DFT results

Compound; Symmetry; Case; Functional; Remark; Result
MgCu2; Fd-3m; averaged over orientations, single crystal with fully diffuse surfaces; RPBE + a Boltzmann size-effect model; "not checked against measurements; its bulk resistivity comes from a calculation that missed its lab check"; "square-wire resistivity at 295 K (5 nm wide) 21.5 μΩ cm; square-wire resistivity at 295 K (10 nm wide) 13.1 μΩ cm; square-wire resistivity at 295 K (20 nm wide) 8.74 μΩ cm; square-wire resistivity at 295 K (50 nm wide) 6.13 μΩ cm"
CaF2(111) slab; -; reaction Ca* + 2 F* + 2 NH3(g) → Ca vacancy + CaF2(NH3)2(g) at a top Ca atom (originally bonded to 7 F), cell area 1.52 nm²; r2SCAN+rVV10; not checked against measurements; overall reaction energy per atom removed 4.69 eV
(101) surface of α-cristobalite SiO2 with a single-silanol density of 4.9 nm⁻²; -; "C atom (in C9H23HfN3; bonded to 3 H and N; C-N 1.45 Å; one of 2 alike) of the adsorbed product of the step O-Hf(NEtMe)3* + H → O-Hf(NEtMe)2(NMeCHMe)* + H2 (earlier: Hf(NEtMe)4 binds at O-H and loses NEtMe as HNEtMe), adsorbate coverage of 0.61 per nm²"; r2SCAN on r2SCAN+rVV10 geometries; the product may have lower forms; "Bader charge of C (ground state) 0.38 e; Bader charge of C (with the core hole, counting its charge) -0.73 e; adsorbate's gain of Bader electrons with the core hole (which overstates the charge transfer) 0.09; range of the initial-state C 1s shifts over the like atoms (highest less lowest) 0.14 eV"
zinc blende AlN with Sc on 25% of the cation sites; -; stress-free, one quasi-random Al36Sc12N48 cell; HSE06 on r2SCAN+rVV10 geometries; not checked against measurements; energy relative to the wurtzite phase 68.9 meV per formula unit